| formula | symmetry | system | observed | theory | remark | result |
|---|---|---|---|---|---|---|
| GdBiV2O8 | I-4m2 | - | - | r2SCAN meta-GGA | - | bulk modulus B0 129 GPa |
| Li3MgB6C6 | P-31m | - | - | r2SCAN meta-GGA | - | total magnetic moment per atom 0.0 μB/atom |
| V2Be3Si | P63/mmc | - | - | r2SCAN meta-GGA | - | bulk modulus B0 186 GPa |
| CuO | P4/mbm | temperature: 300 | CuO (C2/c): thermal conductivity 17.7 W/(m K) (ceramic, 310.9 K), thermal conductivity 17.7 W/(m K) (ceramic, 311 K, bulk density 6.76 g/cm3) | r²SCAN+U | without scattering by spins | lattice thermal conductivity along the most conductive direction at room temperature (BTE, r2SCAN+U) 60.96 W m⁻¹ K⁻¹; average lattice thermal conductivity of the isotopically pure crystal at room temperature (BTE, r2SCAN+U) 38.98 W m⁻¹ K⁻¹; r2SCAN+U phonon thermal conductivity in the a direction at room temperature from Boltzmann transport theory 25.87 W m⁻¹ K⁻¹; lattice thermal conductivity along the b axis at room temperature (BTE, r2SCAN+U) 25.87 W m⁻¹ K⁻¹; κph ∥ c (300 K, BTE, r2SCAN with Hubbard U) 60.96 W m⁻¹ K⁻¹ |
| Mg2NiAl3 | P63/mmc | - | - | GGA-PBEsol | - | ΔHf -0.2 eV/atom |
| YMg4Zr3 (1 1 0) surface | Im-3m | - | - | r2SCAN meta-GGA | - | γ_surf 1.2 J m-2 |
| GeVO4 | I41md | - | - | Boltzmann equation in r²SCAN+U | without scattering by spins | r2SCAN+U Boltzmann-transport phonon thermal conductivity anisotropy factor (highest/lowest direction) at room temperature 1.28; lattice thermal conductivity along the least conductive direction at room temperature (BTE, r2SCAN+U) 17.19 W m⁻¹ K⁻¹; average lattice thermal conductivity at room temperature from the Boltzmann transport equation with r2SCAN+U 18.82 W m⁻¹ K⁻¹ |
| B4O3N2 | P21/m | - | - | r²SCAN+rVV10 | - | G-modulus 65 GPa; Young's modulus E 159 GPa |
| Zr3N2 | Immm | - | - | r2SCAN meta-GGA | - | mean imaginary relative permittivity ε″ due to interband transitions in the 800–2500 nm range 23.4; spectrally averaged (700–1350 nm) volume-normalised absorption of a small nanosphere in water 5.2 μm² per μm³; spectrally averaged (400–700 nm) volume-normalised absorption of a small nanosphere in water 17.3 μm² per μm³ |
| Ag6Zn2Si | Imm2 | - | - | r2SCAN meta-GGA | - | ΔHf 0.0 eV/atom |
| Ga4Al2P4S3 | Cmc21 | - | - | r²SCANh | - | calculated Eg^dir 3.16 eV; mass density 3.35 g cm⁻³ |
| CsDyZnTe3 | Cmcm | - | - | r²SCAN+rVV10 | - | bulk modulus B0 23 GPa |
| La2BiTh2O3NTe | Pmm2 | temperature: 300 | - | Boltzmann equation in PET-MAD, on a structure that the potential relaxed and DFT didn't | - | wave-like tunneling fraction of κL at room temperature from the Boltzmann transport equation with a machine learning potential 2.00 %; four-phonon scattering fraction for heat-carrying phonons at room temperature (BTE, MLIP) 11.0 %; mean free path above which phonons carry half of the heat at room temperature (Boltzmann transport, machine-learned potential) 26.8 nm; aa component of the lattice thermal conductivity tensor at room temperature (phonon Boltzmann equation, ML interatomic potential) 9.93 W m⁻¹ K⁻¹; lattice thermal conductivity along the b axis at room temperature from the Boltzmann transport equation with a machine-learning potential 9.93 W m⁻¹ K⁻¹; MLIP-based BTE lattice thermal conductivity along c at room temperature 1.59 W m⁻¹ K⁻¹ |
| CaNb2CN2 | P63/mmc | - | - | r2SCAN meta-GGA | - | ΔHf -1.1 eV/atom |
| LiTiIrSn | F-43m | - | - | DD-r²SCANH with spin-orbit coupling | - | excess of the smallest direct bandgap over the fundamental bandgap at the DD-r2SCANH level 0.50 eV |
| LiAuSe | P4/nmm | - | - | HSE06 with spin-orbit coupling | - | energy gap Eg from HSE06 with spin-orbit interaction 0.47 eV; E_inv (HSE06, negative for inverted bands) 0.47 eV |
| Li2SiN4S | I-4 | - | - | r2SCAN meta-GGA | - | cell volume per atom 9 Å³ per atom |
| Mo4BS8Cl3 | P-6 | - | - | r²SCAN+rVV10 | - | calculated Eg 1.6 eV |
| Ag4Mn3O8 | R-3m | - | - | Boltzmann equation in r²SCAN+U | - | wave-like tunneling fraction of the lattice thermal conductivity at room temperature from the Boltzmann transport equation with r2SCAN+U 2.82 %; r2SCAN+U BTE mode-averaged phonon linewidth normalized by frequency at room temperature 0.88 % |
| Pd4ZnAl3 (1 1 4) surface | I4/mmm | - | - | r2SCAN meta-GGA | - | γ_surf 1.4 J m-2 |
| Pd5Zn2In2 (01-12) surface | P-3m1 | - | - | r2SCAN meta-GGA | - | γ_surf 1.1 J m-2 |
| SrLa3Te4 | Pm-3m | - | - | r²SCAN+rVV10 | - | total magnetic moment per atom 0.0 μB/atom |
| MoSi2 | Cccm | - | MoSi2 (tetragonal, I4/mmm): bulk modulus 191.8 GPa (sample density 5.991 g/cm3, about 96% dense) | r2SCAN meta-GGA | - | bulk modulus B0 221 GPa |
| Tl2Sr2O5 (1 3 0) surface | Cmc21 | - | - | r2SCAN meta-GGA | - | valence band maximum below the vacuum level 4.5 eV |
| Ti2TaNbO8 | P1 | - | - | r²SCAN+U | the magnetic order is undecided | total magnetic moment per atom 0.2 μB/atom |
| Zr4B4BiS | P-6m2 | - | - | GGA-PBEsol | - | total magnetic moment per atom 0.0 μB/atom |
| low-temperature triclinic IrTe2 | - | - | - | r²SCAN+rVV10 | - | total magnetic moment per atom 0.0 μB/atom |
| Zn2SiO4 | Fd-3m | - | Zn2SiO4 (willemite, R-3): density 3.9 g/cm³ | r2SCAN meta-GGA | - | mass density 5.48 g cm⁻³; energy above the lowest-energy combination of other phases 100 meV per atom; energy of cohesion 4.87 eV/atom |
| Gd2TiO5 (2 1 0) surface | Pnma | - | - | r2SCAN meta-GGA | - | γ_surf 0.9 J m-2 |
| PdPt2P6 | Pnnm | - | - | r²SCAN+rVV10 | - | mass density 7.88 g cm⁻³; energy above the lowest-energy combination of other phases 60 meV per atom; energy of cohesion 4.85 eV/atom; DOS at the Fermi level 0.03 per eV per atom |
| NiP | Pbca | - | - | r2SCAN meta-GGA | - | total magnetic moment per atom 0.0 μB/atom |
| ZnI2Cl | C2 | - | - | r²SCANh | - | calculated Eg 2.8 eV |